GGA-PBE predicts that Br2HfSr [P-3m1] (remark: doubtful: it includes the strain energy of another functional's geometry) has a ΔHf of -0.64 eV atom⁻¹.